According to r²SCAN+rVV10, BaSrGdBiO₆ in P1̄, #2 (remark: the magnetic order is undecided) has a maximum on-site magnetic moment of 6.83 Bohr magnetons, a spontaneous magnetization of 0.00 T and an energy change from FM to the most stable non-FM ordering of 0.0 meV per magnetic atom.
At the DFT (r2SCAN) level, Cu4In in Imma shows a magnetization M of 0.00 μ_B/atom.
At the DFT (PBEsol) level, TiPtAl in P6₃/mmc, #194 shows a formation energy of -0.92 eV/atom.
At the r²SCAN+rVV10 level, Mg3Sb2 in Ia-3 shows a formation energy of -0.49 eV/atom. In experiments on Mg3Sb2 (P-3m1), the formation enthalpy is -300.1 kJ/mol.
According to DFT (r2SCAN), LaNiB₃O₇ in Cmme, #67 has a calculated band gap E_g of 2.92 eV.
According to DFT (r2SCAN), Hf₂Pb in P6₃/mmc, #194 has an elongation of the Wulff polyhedron of 1.2, a flatness of the Wulff construction of 1, a fractional area of the dominant set of symmetry-equivalent faces on the Wulff polyhedron of 45 %, an area-weighted mean surface energy from the Wulff construction of 1.256 J m-2, a formation energy of a 5 nm nanoparticle of 0.170 eV/atom and a particle sphericity from the Wulff construction of 0.95.
At the DFT (r2SCAN) level, the (112̄0) surface of Fe₅Co₂ in R3̄m, #166 (remark: on (11−20), C next to Fe, H to Co and Fe) shows a r²SCAN barrier height E_b for dissociative chemisorption of gaseous CH₄ of 0.913 eV and an E_TS for CH₄ dissociation in r2SCAN of 0.91 eV.
At the r²SCAN+rVV10 level, tetragonal BiOBr in P4/nmm, #129 shows a bulk elastic modulus of 44 GPa.
At the DFT (r2SCAN) level, ScZr₁₁ in P6/mmm, #191 shows a G-modulus of 38 GPa and a Young's modulus of elasticity of 101 GPa.
According to r²SCAN+D4, beta-TeO₂ has a bulk elastic modulus of 35 GPa. In experiments on TeO2 (Pbca), the bulk modulus is 51.3 GPa (orthorhombic).
According to HSEsol, SrPb₇Al₁₆Te₃₂ in I422, #97 has a calculated band gap E_g of 1.59 eV.
According to DFT (r2SCAN), La₁₂Ni₂₃Rh₃₆Pd in P6̄m2, #187 has a formation energy of -0.36 eV/atom.